- beta-Si₃N₄, Oᵢ–Vac_{Si}: PBE0 (remark: v_Si–O_i(+2) can rearrange into a lower defect; v_Si–O_i can rearrange into a lower defect) transition level above valence band (+3/+2) 0.56 eV
- burpalite (Na₂CaZrSi₂O₇F₂), Al_{Si} center, 4e Wyckoff site, (x, y, z) = (0.35, 0.62, 0.83): DFT-HSE06 (remark: further charges may be stable) transition level above valence band (0/-1) 0.85 eV, transition level below conduction band (0/-1) 5.88 eV
- C in Fd3̄m, Br_{C} center: DFT-HSE06 transition level above valence band (+3/+2) 0.40 eV, transition level below conduction band (+3/+2) 4.91 eV, transition level above valence band (+2/+1) 1.55 eV, transition level below conduction band (+2/+1) 3.75 eV, transition level above valence band (+1/0) 3.05 eV, transition level below conduction band (+1/0) 2.25 eV
- 4H-SiC in P63mc, Mg on Si's site next to Sc on Si's site: DFT-HSE06 transition level above valence band (+1/0) 0.14 eV, transition level below conduction band (+1/0) 3.00 eV, transition level above valence band (0/-1) 0.59 eV, transition level below conduction band (0/-1) 2.55 eV, transition level above valence band (-1/-2) 1.03 eV, transition level below conduction band (-1/-2) 2.11 eV
- ZnAl₂O₄ spinel, F_{O} center: DFT-HSE06 (remark: further charges may be stable) transition level above valence band (+1/0) 5.92 eV, transition level below conduction band (+1/0) 0.07 eV
- P₄ON₆ in Pnnm, Vac_{O} center: DD-RSH-CAM (remark: further charges may be stable) transition level above valence band (+2/0) 2.33 eV, transition level below conduction band (+2/0) 5.41 eV, transition level above valence band (0/-1) 5.16 eV, transition level below conduction band (0/-1) 2.57 eV, transition level above valence band (-1/-2) 5.53 eV, transition level below conduction band (-1/-2) 2.20 eV
- Cu2MgSiSe2S2 in Fmm2, S vacancy: DFT-HSE06 transition level above valence band (+2/0) 0.54 eV, transition level below conduction band (+2/0) 1.87 eV, transition level above valence band (0/-1) 1.89 eV, transition level below conduction band (0/-1) 0.52 eV, transition level above valence band (-1/-2) 2.13 eV, transition level below conduction band (-1/-2) 0.28 eV
- Ba₃Nb₂O₂(PO₄)₄ in P1̄, Hᵢ center: r²SCAN with HSE06 band edges transition level above valence band (+1/0) 3.60 eV, transition level below conduction band (+1/0) 1.30 eV, transition level above valence band (0/-1) 4.58 eV, transition level below conduction band (0/-1) 0.31 eV
- Ba₂HfSe₂S₂ in I4/mmm, Vac_{Hf} center: r²SCAN+rVV10 with HSE06 band edges (remark: further charges may be stable) transition level above valence band (+2/0) 0.77 eV, transition level below conduction band (+2/0) 0.64 eV, transition level above valence band (0/-4) 1.23 eV, transition level below conduction band (0/-4) 0.17 eV
- enargite-type Cu₃PS₄, Cd_{Cu} center, 2a site at (0, 0.15, 0): DFT-HSE06 (remark: further charges may be stable) transition level above valence band (+1/-1) 1.97 eV, transition level below conduction band (+1/-1) 0.27 eV
- YSnF₇ in P2₁/c, Sn_{Y} center: DFT-HSE06 transition level above valence band (+1/0) 4.95 eV, transition level below conduction band (+1/0) 2.72 eV, transition level above valence band (0/-1) 5.04 eV, transition level below conduction band (0/-1) 2.63 eV
- SrSi₇P₁₀ in P1, Si_{P} center, 1a site at (0.92, 0.64, 0.16): DFT-HSE06 transition level above valence band (+1/-1) 1.01 eV, transition level below conduction band (+1/-1) 0.35 eV
- ZnSc₂S₄ thiospinel, Vac_{Sc} center: r²SCAN with HSE06 band edges (remark: further charges may be stable) transition level above valence band (+3/+1) 0.21 eV, transition level below conduction band (+3/+1) 1.36 eV, transition level above valence band (+1/-3) 0.98 eV, transition level below conduction band (+1/-3) 0.59 eV
- MgZn₃O₄ in Cm, Li_{Zn} center, 2a site at (0.25, 0, 0.91): r²SCAN with HSE06 band edges (remark: further charges may be stable) transition level above valence band (0/-1) 0.69 eV, transition level below conduction band (0/-1) 2.38 eV
- BeZnGe₂As₄ in I4̄2m, Al_{Ge} center: r²SCAN with HSE06 band edges transition level above valence band (0/-1) 0.02 eV, transition level below conduction band (0/-1) 0.44 eV
- Mg3N2 in Ia-3, C on N's site, site 8a at 0 0 0: r²SCAN with HSE06 band edges transition level above valence band (+2/+1) 0.25 eV, transition level below conduction band (+2/+1) 2.50 eV, transition level above valence band (+1/0) 1.00 eV, transition level below conduction band (+1/0) 1.75 eV, transition level above valence band (0/-1) 1.78 eV, transition level below conduction band (0/-1) 0.97 eV